Compound, Space group, Case, Functional, Result
TiMoTe₄, "P2₁/m, #11", "biaxial ε∥ = +1.5%, (001) plane", PBE+D3(BJ), length of lattice vector a 6.447 Å; cell parameter along the b axis 3.584 Å; lattice constant c 13.28 Å; density ρ 7.149 g/cm3; nearest-neighbor distance averaged over all atoms 2.735 Å; d_min(Te–first shell) 2.688 Å
Sb₂B₃N₅, "R3m, #160", -1% axial strain in the [0001] direction, DFT (PBEsol), length of lattice vector a 2.839 Å; lattice constant c 40.21 Å; density ρ 6.138 g/cm3; nearest-neighbor distance averaged over all atoms 1.719 Å; d_min(B–first shell) 1.494 Å; maximum first-shell bond length around boron 1.715 Å